{"formula": "WPt₂Cu", "sg": "P4/mmm, no. 123", "xc": "DFT (r2SCAN)", "remark": "metallic, and in good metals electrons carry most of the heat", "electronic part of the thermal conductivity at 300 K derived from the electrical resistivity via the W–F law [W/mK]": 66, "bulk modulus divided by modulus of rigidity": 2.23, "speed of longitudinal sound waves [km s⁻¹]": 4.65, "sound velocity v_T (shear mode) [km s⁻¹]": 2.46, "Debye-averaged speed of sound [km s⁻¹]": 2.75, "Debye temperature [K]": 337, "amorphous limit of the lattice thermal conductivity [W/mK]": 0.90}
{"formula": "MgZrRhIr", "sg": "F4̄3m, no. 216", "xc": "DFT (r2SCAN)", "remark": "metallic, and in good metals electrons carry most of the heat", "electronic part of the thermal conductivity at 300 K derived from the electrical resistivity via the W–F law [W/mK]": 78, "bulk modulus divided by modulus of rigidity": 2.17, "speed of longitudinal sound waves [km s⁻¹]": 5.23, "sound velocity v_T (shear mode) [km s⁻¹]": 2.80, "Debye-averaged speed of sound [km s⁻¹]": 3.12, "Debye temperature [K]": 367, "amorphous limit of the lattice thermal conductivity [W/mK]": 0.94}
{"formula": "RhAu₂Zn₃", "sg": "P4/mmm, no. 123", "xc": "DFT (r2SCAN)", "remark": "metallic, and in good metals electrons carry most of the heat", "electronic part of the thermal conductivity at 300 K derived from the electrical resistivity via the W–F law [W/mK]": 82, "bulk modulus divided by modulus of rigidity": 3.69, "speed of longitudinal sound waves [km s⁻¹]": 3.96, "sound velocity v_T (shear mode) [km s⁻¹]": 1.77, "Debye-averaged speed of sound [km s⁻¹]": 2.00, "Debye temperature [K]": 242, "amorphous limit of the lattice thermal conductivity [W/mK]": 0.69}
{"formula": "Sc₂RuIr", "sg": "P4/mmm, no. 123", "xc": "DFT (r2SCAN)", "remark": "metallic, and in good metals electrons carry most of the heat", "electronic part of the thermal conductivity at 300 K derived from the electrical resistivity via the W–F law [W/mK]": 190, "bulk modulus divided by modulus of rigidity": 2.13, "speed of longitudinal sound waves [km s⁻¹]": 5.29, "sound velocity v_T (shear mode) [km s⁻¹]": 2.84, "Debye-averaged speed of sound [km s⁻¹]": 3.17, "Debye temperature [K]": 372, "amorphous limit of the lattice thermal conductivity [W/mK]": 0.95}
{"formula": "Sc₂AsTe", "sg": "R3m, no. 160", "xc": "DFT (r2SCAN)", "remark": "metallic, and in good metals electrons carry most of the heat", "electronic part of the thermal conductivity at 300 K derived from the electrical resistivity via the W–F law [W/mK]": 18, "bulk modulus divided by modulus of rigidity": 1.56, "speed of longitudinal sound waves [km s⁻¹]": 5.24, "sound velocity v_T (shear mode) [km s⁻¹]": 3.08, "Debye-averaged speed of sound [km s⁻¹]": 3.41, "Debye temperature [K]": 357, "amorphous limit of the lattice thermal conductivity [W/mK]": 0.78}
{"formula": "Sr₂ZnIn₃", "sg": "Cm, no. 8", "xc": "DFT (r2SCAN)", "remark": "metallic, and in good metals electrons carry most of the heat", "electronic part of the thermal conductivity at 300 K derived from the electrical resistivity via the W–F law [W/mK]": 22, "bulk modulus divided by modulus of rigidity": 1.42, "speed of longitudinal sound waves [km s⁻¹]": 3.71, "sound velocity v_T (shear mode) [km s⁻¹]": 2.24, "Debye-averaged speed of sound [km s⁻¹]": 2.47, "Debye temperature [K]": 242, "amorphous limit of the lattice thermal conductivity [W/mK]": 0.49}
{"formula": "Sc6Sn2O", "sg": "Fm-3m", "xc": "DFT (r2SCAN)", "remark": "metallic, and in good metals electrons carry most of the heat", "electronic thermal conductivity at 300 K from the Wiedemann–Franz law (PBEsol) [W/mK]": 8.6, "bulk modulus divided by modulus of rigidity": 1.85, "speed of longitudinal sound waves [km s⁻¹]": 5.50, "sound velocity v_T (shear mode) [km s⁻¹]": 3.08, "Debye-averaged speed of sound [km s⁻¹]": 3.43, "Debye temperature [K]": 377, "amorphous limit of the lattice thermal conductivity [W/mK]": 0.88}
{"formula": "WMoRhIr", "sg": "Pmmm, no. 47", "xc": "DFT (r2SCAN)", "remark": "metallic, and in good metals electrons carry most of the heat", "electronic part of the thermal conductivity at 300 K derived from the electrical resistivity via the W–F law [W/mK]": 97, "bulk modulus divided by modulus of rigidity": 1.80, "speed of longitudinal sound waves [km s⁻¹]": 5.91, "sound velocity v_T (shear mode) [km s⁻¹]": 3.34, "Debye-averaged speed of sound [km s⁻¹]": 3.71, "Debye temperature [K]": 451, "amorphous limit of the lattice thermal conductivity [W/mK]": 1.2}
{"formula": "LaMgIrGe2", "sg": "I-4m2", "xc": "DFT (r2SCAN)", "remark": "metallic, and in good metals electrons carry most of the heat", "electronic part of the thermal conductivity at 300 K derived from the electrical resistivity via the W–F law [W/mK]": 22, "bulk modulus divided by modulus of rigidity": 1.79, "speed of longitudinal sound waves [km s⁻¹]": 4.71, "sound velocity v_T (shear mode) [km s⁻¹]": 2.66, "Debye-averaged speed of sound [km s⁻¹]": 2.96, "Debye temperature [K]": 327, "amorphous limit of the lattice thermal conductivity [W/mK]": 0.77}
{"formula": "Er₂MgGe₂", "sg": "P4/mbm, no. 127", "xc": "DFT (r2SCAN)", "remark": "metallic, and in good metals electrons carry most of the heat", "electronic part of the thermal conductivity at 300 K derived from the electrical resistivity via the W–F law [W/mK]": 23, "bulk modulus divided by modulus of rigidity": 1.26, "speed of longitudinal sound waves [km s⁻¹]": 4.67, "sound velocity v_T (shear mode) [km s⁻¹]": 2.89, "Debye-averaged speed of sound [km s⁻¹]": 3.19, "Debye temperature [K]": 341, "amorphous limit of the lattice thermal conductivity [W/mK]": 0.75}
{"formula": "Ti2ZnAl3", "sg": "Cmmm", "xc": "DFT (r2SCAN)", "remark": "metallic, and in good metals electrons carry most of the heat", "electronic part of the thermal conductivity at 300 K derived from the electrical resistivity via the W–F law [W/mK]": 50, "bulk modulus divided by modulus of rigidity": 1.36, "speed of longitudinal sound waves [km s⁻¹]": 7.31, "sound velocity v_T (shear mode) [km s⁻¹]": 4.45, "Debye-averaged speed of sound [km s⁻¹]": 4.92, "Debye temperature [K]": 587, "amorphous limit of the lattice thermal conductivity [W/mK]": 1.5}
{"formula": "HfNiRhZn", "sg": "I4̄m2, no. 119", "xc": "DFT (r2SCAN)", "remark": "metallic, and in good metals electrons carry most of the heat", "electronic part of the thermal conductivity at 300 K derived from the electrical resistivity via the W–F law [W/mK]": 61, "bulk modulus divided by modulus of rigidity": 2.71, "speed of longitudinal sound waves [km s⁻¹]": 4.83, "sound velocity v_T (shear mode) [km s⁻¹]": 2.40, "Debye-averaged speed of sound [km s⁻¹]": 2.70, "Debye temperature [K]": 330, "amorphous limit of the lattice thermal conductivity [W/mK]": 0.91}
{"formula": "MgCrPd₆", "sg": "P4/mmm, no. 123", "xc": "DFT (r2SCAN)", "remark": "metallic, and in good metals electrons carry most of the heat", "electronic thermal conductivity at 300 K from the Wiedemann–Franz law (PBEsol) [W/mK]": 27, "bulk modulus divided by modulus of rigidity": 2.89, "speed of longitudinal sound waves [km s⁻¹]": 4.77, "sound velocity v_T (shear mode) [km s⁻¹]": 2.32, "Debye-averaged speed of sound [km s⁻¹]": 2.61, "Debye temperature [K]": 315, "amorphous limit of the lattice thermal conductivity [W/mK]": 0.86}
{"formula": "Ba₂InGa₃", "sg": "Cm, no. 8", "xc": "DFT (r2SCAN)", "remark": "metallic, and in good metals electrons carry most of the heat", "electronic thermal conductivity at 300 K from the Wiedemann–Franz law (PBEsol) [W/mK]": 21, "bulk modulus divided by modulus of rigidity": 1.34, "speed of longitudinal sound waves [km s⁻¹]": 3.50, "sound velocity v_T (shear mode) [km s⁻¹]": 2.14, "Debye-averaged speed of sound [km s⁻¹]": 2.37, "Debye temperature [K]": 233, "amorphous limit of the lattice thermal conductivity [W/mK]": 0.47}
{"formula": "β-Ta₂H", "xc": "DFT (r2SCAN)", "remark": "metallic, and in good metals electrons carry most of the heat", "electronic part of the thermal conductivity at 300 K derived from the electrical resistivity via the W–F law [W/mK]": 61, "bulk modulus divided by modulus of rigidity": 2.94, "speed of longitudinal sound waves [km s⁻¹]": 4.47, "sound velocity v_T (shear mode) [km s⁻¹]": 2.16, "Debye-averaged speed of sound [km s⁻¹]": 2.43, "Debye temperature [K]": 308, "amorphous limit of the lattice thermal conductivity [W/mK]": 0.89}
{"formula": "BaSr₂Ga₂Ge₂", "sg": "Immm, no. 71", "xc": "DFT (r2SCAN)", "remark": "metallic, and in good metals electrons carry most of the heat", "electronic part of the thermal conductivity at 300 K derived from the electrical resistivity via the W–F law [W/mK]": 8.0, "bulk modulus divided by modulus of rigidity": 1.31, "speed of longitudinal sound waves [km s⁻¹]": 4.24, "sound velocity v_T (shear mode) [km s⁻¹]": 2.61, "Debye-averaged speed of sound [km s⁻¹]": 2.88, "Debye temperature [K]": 280, "amorphous limit of the lattice thermal conductivity [W/mK]": 0.56}